Simulation summary

When BaYIn2 (P4/mmm) is calculated with r2SCAN+rVV10, the bulk modulus is 41 GPa.
We ran PET-OMat, by classical dynamics on TiMn2Al5 (I4/mmm) (temperature: 1600) and found that its mean linear thermal expansion from 300 K to 1600 K in dynamics under a universal potential is 15.3 10⁻⁶/K.
We ran r2SCAN meta-GGA on monoclinic Tl4ThTe4 (10-1) (No. 12) and found that its surface energy is 0.11 J/m2.
When cubic Zr4BN3 (No. 221) is calculated with DFT (PBEsol), the volume is 12.3 Å³/atom.
When rhombohedral Sr2Mg7 (10-11) (No. 166) is calculated with r2SCAN meta-GGA, the work function is 2.93 eV.
We ran r2SCAN meta-GGA on Lu3Sb5O12 (I-43m) and found that its shear modulus is 48 GPa and its Young's modulus is 120 GPa.
We ran r2SCAN+rVV10 on orthorhombic La3GaO6 (No. 36) and found that its magnetic moment is 0.00 μB/atom.
When half-Heusler TiPtSn is calculated with r2SCANh, the formation energy is -1.00 eV/atom.
When orthorhombic MgCdSe2 (No. 33) is calculated with r2SCAN+rVV10, the hole mass in the lightest direction is 1.55 mₑ, the hole mass in the heaviest direction is 1.59 mₑ, the distance from the holes' edge to the other spin's is 0.00 eV and the holes' distance to the next band at their edge is 0.01 eV.
We ran HSE06 hybrid DFT on monoclinic Li4Ca2MgSi2N6 (No. 12) and found that its calculated least direct gap is 4.64 eV.
When a neutral Fe-site vacancy in MoSi2-type FeAl2 is calculated with r2SCAN meta-GGA, the change of the net moment by a vacancy is 1.05 μB.
When Zr4TaN4 (I4/m) is calculated with r2SCAN+rVV10, the density is 8.64 g/cm³, the energy above competing phases is 74 meV/atom, the cohesive energy is 7.45 eV/atom and the states at Fermi level is 0.28 per eV per atom.